DFT results

CaZnO$_2$(001) surface (Pnma) (10.7 Å thick) was studied in r²SCAN, where its theoretical band gap E$_g$ equals 2.34 eV.

Within LAK, $\mathrm{Al_{i}}^{×}$ in Al$_6$As$_5$Sb (C222) (vs. pure elements, 24 atoms/cell) (remark: doubtful: it includes the strain energy of another functional's geometry) is found to have an E$_f$ of 4.15 eV.

FrRbMnF$_6$(110) surface (F$\bar{4}$3m) (9.4 Å thick) was studied in HSE, where its total magnetic moment per atom equals 0.33 μB/atom.

Cu$_3$In(100) surface (I4/mmm) (5.7 Å thick) was studied in r²SCAN (remark: doubtful), where its density of states N(E) averaged over approximately E$_F$ ± 0.2 eV equals 0.324 states/eV per atom.

Within r²SCAN, $\mathrm{La_{Zr}}$ (6-fold site) in Zr$_3$AlC$_2$ MAX phase (1 out of 24) is found to have a density of states N(E) averaged over approximately E$_F$ ± 0.4 eV of 0.275 states/eV per atom.

Within LDA (VWN), a (110)-oriented film of Zr$_3$Te (thickness t ≈ 10 Å) is found to have a density of states N(E) averaged over approximately E$_F$ ± 0.2 eV of 1.135 states/eV per atom.

La2PtN2 (I4/mmm) was studied in GGA-PBEsol, where its polycrystalline shear modulus in the Voigt-Reuss-Hill approximation equals 57.91 GPa, its E$_{VRH}$ equals 151.3 GPa, its second-order elastic constant C$_{11}$ equals 202.0 GPa, its second-order elastic constant C$_{12}$ equals 86.39 GPa, its second-order elastic constant C$_{13}$ equals 75.82 GPa and its second-order elastic constant C$_{33}$ equals 305.6 GPa.

A free-standing 2D crystal of BeTlSbCl$_6$ (P3) (2-layer stack) was studied in r²SCAN, where its hole eff. mass (directional harmonic avg.) equals 4.383 m_e.

A neutral Rb vacancy in Rb3NbSeTe3 (R3m) (32-atom cell, from the pure elements) was studied in HSE (remark: doubtful: it includes the strain energy of another functional's geometry), where its E$_f$ equals 3.21 eV.

Within PET-OMat-S (machine-learned potential), CoNiCu$_3$ (Cm) is found to have a bulk elastic modulus of 165 GPa.

Within MACE-MPA-0 (machine-learned potential), Cu4Hg2Sn2SeSTe6 (Cm) is found to have a V/N of 29.3 A^3/atom.

Within PBEsol0+SOC, Ga4Al2P3As3 (P-4m2) is found to have a theoretical largest E$_g$ near the Fermi energy of 2.337 eV and a theoretical electronic gap between occupied and empty levels of 2.337 eV.

GaAl$_4$AsSb$_4$(100) surface (Imm2) (8.6 Å thick) was studied in HSEsol (remark: doubtful: it includes the strain energy of another functional's geometry), where its surface energy per unit area equals 0.67 J/m².

Within GGA-PBEsol, the (100) surface of YScIn2N4 (I-4m2) (7.1 Å film) is found to have an ionization potential (IP) of 3.98 eV.

Nb$_2$Si$_{25}$C$_{27}$ (Imm2) (closely spaced dopants) was studied in r²SCAN, where its binding energy E$_b$ of the defect pair (negative for attraction) equals -0.719 eV.

Within HSE, a neutral Ba-on-Li antisite in LiBaBi (P63/mmc) (24-atom cell) is found to have a theoretical largest E$_g$ near the Fermi energy of 0.969 eV and a theoretical electronic gap between occupied and empty levels of 0.000 eV.